First-principles data

ordered In₀.₅Al₀.₅Sb [#160] / GGA-PBEsol / total-energy difference E − E_Cm -1.61 meV atom⁻¹
ordered Mg₀.₅Zn₀.₅CuO₂ [#47] / r2SCAN+rVV10 / electronic density of states near the Fermi level (within about 0.2 eV) 0.366 states/eV per atom